| Compound | Symmetry | System | Theory | Remark | Result |
|---|---|---|---|---|---|
| reaction Al(iPr-amd)(CH3)2* → Al(iPr-amd)(CH3)* + CH3* on Al-terminated θ-CuAl2(001) | - | iPr-amd: N,N'-diisopropylacetamidinate | r2SCAN+rVV10//rev-vdW-DF2 | this method puts whole depositions too far uphill | reaction energy (each species adsorbed separately) -0.38 eV |
| BaTl2 | P6_3/mmc, No. 194 | geometry optimized at the r²SCAN level | HSE06 + Boltzmann transport with a constant mean free path | the same calculation in r2SCAN missed its lab check; the mean Hall coefficient's sign depends on the scattering that is assumed | apparent carrier density from the size of the mean Hall coefficient at 295 K 1.81 ×10²² cm⁻³; Hall mobility at 295 K per nm of mean free path 0.310 cm²/(V s) |
| interstitial O2 in low-density a-InGaZnO4 (5.53 g/cm³) | - | void-edge site that at charge 0 holds end-on triplet O2, distal O not bonded to a metal, proximal O 2.38 Å from Zn, EF at the conduction band bottom, measured against gas-phase O2 | HISS | a learned potential made the glass; not checked against measurements, and a related check on crystals missed; without dispersion; one site in one model | formation energy (charge 0) 1.02 eV; formation energy (charge -1) 0.02 eV; formation energy (charge -2) -0.51 eV |
| gaseous GaCl3(thf)⁺ | - | doublet, cation of: trichloro(tetrahydrofuran)gallium | ωB97X-D3(BJ) | - | zero-point energy 3.377 eV |
| CH3C(CH2)N* on the N-terminated ε-TaN(10-11) surface | - | - | rev-vdW-DF2 | this method missed its lab check | formation energy (against CH4(g), NH3(g) and H2(g)) 0.56 eV |
| intact O2 molecule in the interstitial space of amorphous In–Ga–Zn oxide (In/Ga/Zn = 1/1/4) | - | - | DD-PBE0 | a learned potential made the glass; not checked against measurements, and a related check on crystals missed | standard deviation over sites beside voids of the effective correlation energy U 0.34 eV |
| single gas-phase pair of neutral K and Fe atoms | - | most stable electronic state found | scalar-relativistic r2SCAN | - | highest occupied orbital energy (1.1 Å apart) -5.03 eV; highest occupied orbital energy (1.2 Å apart) -4.38 eV; highest occupied orbital energy (1.3 Å apart) -3.87 eV; highest occupied orbital energy (1.4 Å apart) -3.35 eV; highest occupied orbital energy (1.5 Å apart) -2.98 eV; highest occupied orbital energy (1.6 Å apart) -2.72 eV |
| Si dangling bond (three C back-bonds) near the nitrided SiO2/4H-SiC(0001) and (000-1) interfaces | - | 0.7 Å into the 4H-SiC from interface 1, the Si face, (0001), of 4H-SiC against nitrided SiO2 | HSE | one site in one model; this method failed its lab check | transition level above valence band of 4H-SiC (+1/0) 1.54 eV; transition level above valence band of 4H-SiC (0/-1) 2.83 eV |
| a free-standing (011) film of 8 cation layers cut from polar orthorhombic (Pca21) Hf0.5Zr0.5O2 | - | polar axis c, Hf and Zr in alternate planes, at +1.5% biaxial strain, bare, faces named by its polarization as cut | r2SCAN+rVV10 | not checked against measurements | energy of the equally strained crystal that it was cut from relative to the bulk monoclinic (P21/c) phase without strain 55.8 meV per cation |
| H-terminated Ge(100)-(2×1) (one H per dimer atom) | - | gain peak (mostly the antisymmetric C-H stretch of CH3 bonded to C) in the infrared difference spectrum (after less before, reacting groups only, field normal to the surface, 20 cm-1 line width) of the step Ge-H* + Hf(NEtMe)4 → Ge-Hf(NEtMe)3* + HNEtMe, 1.3 nm² supercell | r2SCAN+rVV10 | the product may have lower forms | harmonic wavenumber 3102 cm-1 |
| otherwise bare Si(001)-2×1 with a single-atomic-layer Ge termination | - | reaction SnH2* → Sn* + H2(g) (elimination from an adsorbed fragment; the group's H leaves with one of its own H atoms) bridging the two atoms of one dimer (Ge and Ge), surface cell area 2.36 nm² | rev-vdW-DF2//r2SCAN+rVV10 | not checked against measurements; the surface rearranged as it relaxed | activation barrier (from the start of the path) 0.77 eV; reverse barrier (from the adsorbed products) 0.94 eV |
| an isolated pair of neutral H and Pb atoms | - | lowest electronic state found, relative to the separate atoms | scalar-relativistic CCSD(T) | not checked against measurements | interaction energy (0.3 Å apart) 557.2 eV; interaction energy (0.35 Å apart) 386.8 eV; interaction energy (0.4 Å apart) 275.2 eV |
| MoO(NH)(OH)Cl2* dissociation to MoO(NH)(OH)Cl* and Cl* on the Mo/N termination of β-Mo2N(001) | - | - | harmonic transition-state theory on rev-vdW-DF2 | this method missed its lab check on barriers | log10 of the forward rate constant in s⁻¹ (200 °C) 12.1; log10 of the forward rate constant in s⁻¹ (300 °C) 12.2; log10 of the forward rate constant in s⁻¹ (400 °C) 12.3; log10 of the backward rate constant in s⁻¹ (300 °C, per site at unit coverages) 4.1 |
| O interstitial in amorphous In-Ga-O (In:Ga = 2:1) | - | charge 0, as a peroxide ion, with O bonded to Ga at 1.86 Å, In at 2.17 Å, and O bonded to In at 2.22 Å, In at 2.52 Å | r²SCAN | a learned potential made the glass | O-O bond length 1.482 Å; highest harmonic wavenumber of the defect's atoms, with the host held 869 cm-1; mean Bader charge of that O -0.72 e |
| the gas-phase protolysis MoCl4 + HN(CH3)2 → Mo(N(CH3)2)Cl3 + HCl | - | - | transition-state theory with Eckart tunneling on ωB97M-V//ωB97X-D3(BJ) | this method missed its lab check on rates | log10 of the reaction probability per collision (100 °C, high-pressure limit) -9.0; log10 of the reaction probability per collision (200 °C, high-pressure limit) -8.1; log10 of the reaction probability per collision (300 °C, high-pressure limit) -7.4; log10 of the reaction probability per collision (400 °C, high-pressure limit) -6.9 |
| monoclinic HfO2 | P21/c | Ru on Hf's site, charge +2, spin 1, about C1 symmetry, nucleus: O with 1 Ru at 1.85 Å and 2 Hf at 2.25 to 2.26 Å, 1.85 Å from the atom with the most spin | HSE | - | isotropic ¹⁷O hyperfine coupling a -10.4 MHz; axial ¹⁷O hyperfine coupling b (A∥ = a + 2b) -11.8 MHz; quadrupole coupling eQVzz/h of ¹⁷O -5.76 MHz; field-gradient asymmetry η 0.20; net spin on the atom (in its Voronoi cell) 0.192 electrons; net s spin on the atom (in its PAW sphere) 0.004 electrons |
| GaAs (gallium monoarsenide) | F-43m, No. 216 | substitutional C on the Ga site at the As-core 30° Shockley partial, Burgers vector 1/6⟨112⟩, line along ⟨110⟩, glide plane (111), core structure: glide set, with its core atoms paired along the line, one defect per 16.0 Å of line | dielectric-dependent r2SCAN hybrid on r2SCAN geometries | the same calculation in r2SCAN missed its lab check in Si | binding energy to the dislocation (positive if they attract, Fermi level at mid-gap, charge 0 at the core and +1 in the bulk) 0.61 eV |
| amorphous oxide with a metal composition of In:Ga:Zn = 1:2:1 | - | Ga atom (neighbours O at 1.81, 1.84 and 1.85 Å; H at 1.74 Å; nearest metal In at 3.04 Å; 1.74 Å from the defect) at an O vacancy holding one H (charge +1; as H on metal; the missing O was bonded to 1 In and 2 Ga; nearest metals Ga at 1.9 Å, In at 2.0 Å, Ga at 2.9 Å, In at 3.1 Å and Zn at 3.3 Å) | r2SCAN ΔSCF | not checked against measurements; a learned potential made the glass; includes a lasting rearrangement of the glass; without the cell's charged background, about 0.2 eV higher per unit of positive charge | core-level Ga 2p binding-energy shift (relative to its element's mean in the defect-free film) 0.15 eV |
| gas-phase dissociative electron attachment e⁻ + MoCl4(NCMe) → MoCl4⁻ + MeCN | - | NCMe: acetonitrile | r2SCAN-D4//ωB97X-D3(BJ) | not checked against measurements | thermochemical threshold energy at 0 K -1.71 eV |
| bare Cu(111) | - | N atom (bonded to 3 Cu of the surface) of adsorbed atomic N, coverage 1.14 per nm² | r2SCAN ΔSCF on r2SCAN+rVV10 geometries | - | core-level N 1s binding energy (from the Fermi level, calibrated to one measured line) 395.61 eV |
| amorphous In-Zn oxide (In:Zn = 1:1) | - | In atom (bonded to 6 O at 2.09 to 2.31 Å), defect-free, quenched sample 3 | r²SCAN | such values missed their lab check, which had only other elements; a learned potential made the glass | quadrupole coupling C_Q of ¹¹⁵In 217 MHz; field-gradient asymmetry η 0.53 |
| gas-phase reaction SiBrCl3 → SiBrCl2 + Cl | - | - | a collision-limit estimate on ωB97M-V//PBE0-D3(BJ) with Lindemann falloff | not checked against measurements | log10 of an upper bound on the rate constant in s⁻¹ (300 °C, in 100 Pa of N2) -24.6 |
| a vacancy of Te beside a vacancy of Te in the same plane in free-standing monolayer 2H-MoTe2 | - | - | HSE | a charge is only barely stable | highest stable charge 1 e; lowest stable charge -2 e |
| freestanding (110)-oriented film of SnO2 in the α-PbO2 structure (Pbcn, 5 cation layers thick) | - | hkl relative to a 4.7 Å × 5.7 Å × 5.2 Å cell, unpassivated | r2SCAN+rVV10 | this method missed its lab check | change from the bulk in the spacing between cation layers 1 and 2 (counted from the surface, mean of both faces) -0.5 %; change from the bulk in the spacing between cation layers 2 and 3 (counted from the surface, mean of both faces) -0.3 % |